Computed values

amorphous InGaZnO$_{4}$ quenched at 270 K/ps, O atom (neighbours Ga at 1.83 Å (which has 4 O), Ga at 1.85 Å (4 O), In at 2.30 Å (3 O); 2.96 Å from the defect) at an O vacancy holding one H (charge -1; as H on metal; the missing O was bonded to 2 In and 1 Zn; nearest metals In at 1.9 Å, In at 2.0 Å, In at 2.6 Å, Ga at 3.2 Å and Ga at 3.3 Å) by r2SCAN meta-GGA (remark: not checked against measurements; a learned potential made the glass; metals trap two of the electrons, and in HSE06 such forms are almost never as stable as charge +1; includes a lasting rearrangement of the glass; without the cell's charged background, about 0.2 eV higher per unit of positive charge; with the core hole its sign may differ) -> initial-state ΔBE(O 1s) vs. the O mean in the defect-free film 0.19 eV, change in the atom's initial-state O 1s binding energy on introducing the defect 0.47 eV
α-quartz SiO$_{2}$, Ga$_\text{Si}$–C$_\text{O}$ pair, charge 0, spin 1/2, about C1 symmetry, nucleus: Si with 3 O at 1.61 to 1.62 Å and 1 C at 1.83 Å, 1.83 Å from the atom with the most spin by r2SCAN on HSE06 geometries -> net spin within the atom's Voronoi cell 0.025 electrons
the reaction CNC(CH3)NC* → CH3CNC* + CN* on Ru(10-15) by optB88-vdW//rev-vdW-DF2 (remark: not checked against measurements) -> reaction energy with each species adsorbed separately -0.61 eV
reaction SiCl* + H* → HCl* + Si* on W(110) by rev-vdW-DF2 (remark: not checked against measurements) -> reaction energy with each species adsorbed separately 1.67 eV
monoclinic (P21/c) Hf0.5Zr0.5O2 with Y on 6.25% of the cation sites, Sc on 6.25% of the cation sites and compensating vacancies on 3.12% of the O sites, stress-free, one quasi-random Hf14Zr14Y2Sc2O62 cell by HSE06 on r2SCAN+rVV10 geometries (remark: not checked against measurements; the polar phase is strongly distorted) -> relative energy (polar Pca2_1 phase = 0) -49.8 meV per formula unit
β-Si$_{3}$N$_{4}$(0001) surface with 6.0 OH groups and 6.0 NH groups per nm², etch step (*N)2(*NH)SiF + H2O(g) → (*N)(*NH)SiF(OH) + *NH (H2O breaking the Si-N back bond (to *N)), 1.50 nm² cell by r2SCAN+rVV10 (remark: one edge is a state of the slab's back; the surface is metastable, as it has a lower form) -> vacuum-aligned HOMO level of the starting slab -6.56 eV, vacuum-aligned LUMO level of the starting slab -1.94 eV
H-terminated Si(111) (initially one H per surface Si) with 0.9 H atoms per nm² replaced by Cl, recoil ejection of Cl from the surface, kick along the outward normal to the Cl atom, which has 1 Cl-Si bond to the surface and is outermost, 1.15 nm² cell at 0 K, one trajectory after a recoil of 4.894 eV by r2SCAN molecular dynamics -> potential energy change at 10.29 fs 0.92 eV, potential energy change at 22.83 fs 2.10 eV, potential energy change at 38.23 fs 3.06 eV, potential energy change at 55.83 fs 3.72 eV, potential energy change at 80.03 fs 4.04 eV
SiBr$_{2}$CH$_{3}$* → CH$_{3}$* + SiBr$_{2}$* on the Si-terminated C49-TiSi$_{2}$(021) surface (a < c < b) by rev-vdW-DF2 (remark: not checked against measurements) -> reaction energy with each species adsorbed separately -0.29 eV
clean m-HfO$_{2}$($\bar{1}$11), surface Hf atom (bonded to 6 O, and to N of the adsorbate; 1.3 Å below the adsorbate-free surface's top heavy atom) beside intact adsorbed pyridine, coverage 0.76 per nm² by r2SCAN ΔSCF on r2SCAN+rVV10 geometries (remark: its lab check passed, but had no case like this; its calibration, in a metal, may not carry over; less sure for a transition metal in a compound) -> E$_{B}$(Hf 4f7/2) (adsorbate-free surface E$_{vac}$ = 0, calibrated to one experimental line) 21.60 eV
bare (110) face of molybdenum, reaction MoO2Cl2 → MoOCl2* + O* at a full inhibitor layer of phenol (bound by phenol → C6H5O* + ½ H2; 2.6 per nm²), 1.54 nm² cell by rev-vdW-DF2//r2SCAN+rVV10 (remark: not checked against measurements; from a constrained structure, not a true saddle) -> transition-state energy referenced to the reactants at infinite separation -0.47 eV, surface reaction barrier starting from the adsorbed state 0.15 eV, transition-state energy difference between the inhibited and uninhibited surfaces (inhibited − uninhibited, each at its best site) 4.17 eV
vapor-phase conversion of SiH$_{3}$N(CH$_{3}$)$_{2}$ and Zn(C$_{2}$H$_{5}$)$_{2}$ into SiH$_{2}$(CH$_{2}$CH$_{3}$)(N(CH$_{3}$)$_{2}$) and ZnH(C$_{2}$H$_{5}$) via exchange of ligands by r2SCAN-D4//ωB97X-D3(BJ) (remark: not checked against measurements) -> ΔH‡ (298 K, singlet path, vs. separated reactants) 74.1 kJ mol⁻¹